Within HSE06@PBE, a sheet of In2TeSe in C2/m (1 layer) is found to have an electron affinity of 3.51 eV.